Ru(0001), with a quarter layer of O in hcp hollows (2×2), surface Ru atom (bonded to 9 Ru, and to N of the adsorbate; 1.1 Å below the adsorbate-free surface's top heavy atom) beside intact adsorbed SiH3(NMe2), coverage 0.99 per nm² by PBEsol ΔSCF on r2SCAN+rVV10 geometries (remark: its lab check passed, but had no case like this; at best metastable, as a reacted form is lower) => Fermi-referenced Ru 3d5/2 XPS binding energy calibrated to a single measured peak 279.68 eV, ΔE_B(Ru 3d5/2) relative to the substrate line -0.31 eV